DFT results

Within r2SCAN on HSE06 geometries, a pair made of N replacing O and Sc replacing Hf in m-HfO$_{2}$ (charge -1, spin 1/2, on the O site with 4 Hf at a mean 2.20 Å, about C1 symmetry, nucleus: Hf with 6 O at 2.03 to 2.29 Å and 1 N at 2.13 Å, 2.13 Å from the atom with the most spin) (remark: this charge is never the stable one) is found to have a Voronoi spin population of the atom of -0.006 electrons.